Simulation summary

r2SCAN meta-GGA run on orthorhombic Pt₃Si₂ [Cmcm, no. 63] finished: maximum ρλ over the transport axes = 20.2 ×10⁻¹⁶ Ω m²
r2SCAN+U run on monoclinic FeV₂O₆ [C2/m, no. 12] finished: B/G = 1.44, P-wave velocity V_P = 5.08 km s⁻¹, transverse sound velocity = 3.05 km s⁻¹, average acoustic velocity = 3.37 km s⁻¹, Θ_D = 447 K, minimum lattice thermal conductivity = 1.2 W/m-K
r2SCAN meta-GGA run on tetragonal Ba₂Mg₃AgGe₄ [P4̄m2, no. 115] finished: density = 5.09 g/cm3
r2SCAN meta-GGA run on orthorhombic LaRu₂GeN [Cmcm, no. 63], 99Ru Mössbauer spectrum finished: δ_IS (Ru, rel. to Ru metal) = -0.33 mm/s, electric quadrupole interaction parameter eQV_zz for ruthenium = 0.46 mm/s, main component V_zz of the EFG tensor at Ru = 5.95 ×10²¹ V/m², ruthenium electric field gradient (EFG) asymmetry parameter = 0.90
r2SCAN meta-GGA run on monoclinic Ba₃Pd₃Zn [C2/m, no. 12] finished: single-crystal elastic constant C46 = 1.2 GPa
r2SCAN meta-GGA run on tetragonal TaVRu [P4/nmm, no. 129] finished: nearest-neighbour spacing d(V–V) = 2.57 Å, V–Ru nearest-neighbor distance = 2.67 Å, Ta–Ru nearest-neighbor distance = 2.69 Å
r2SCAN + spin-orbit coupling run on orthorhombic NbVMn [Imma, no. 74] finished: magnetic anisotropy energy density = 0.85 MJ/m³, magneto-crystalline anisotropy energy E_MCA = 0.15 meV per magnetic atom
r2SCAN meta-GGA run on orthorhombic CuPdO₃ [Cmmm, no. 65] (remark: elastically unstable) finished: single-crystal elastic constant C44 = -8.2 GPa, single-crystal elastic constant C55 = 46.3 GPa, single-crystal elastic constant C66 = 94.8 GPa
HSE06 hybrid DFT run on BaCu2RhF8 [C2/m] finished: computed single-spin-channel band gap = 4.26 eV
HSE06 hybrid DFT run on trigonal Rb₃BaNi₂F₉ [P3̄m1, no. 164] finished: computed minimum direct band gap = 6.46 eV
r2SCAN meta-GGA run on rhombohedral Ba₂Ca(BO₃)₂ [R3̄m, no. 166] finished: mean Bader charge on barium atoms = 1.61 e, mean Bader charge on calcium atoms = 1.60 e, mean Bader charge on boron atoms = 2.39 e, mean Bader charge on oxygen atoms = -1.60 e
r2SCAN meta-GGA run on La2Zn3InGa4 [P-4m2] finished: CIE 1976 lightness = 81, CIELAB a* = 1, yellowness (b*) = -1, C* = 1